crystal & space group & functional & result \\
\hline
Ni$_{15}$RhAl$_{4}$ & P4/mmm, tetragonal & r²SCAN & ρλ along the worst axis 20.2 ×10⁻¹⁶ Ω m²; transport spin polarization P$_{t}$ 17 % \\
Ba$_{3}$Pd$_{4}$In$_{2}$ & C2/m, monoclinic & r²SCAN & ρλ along the worst axis 47.7 ×10⁻¹⁶ Ω m² \\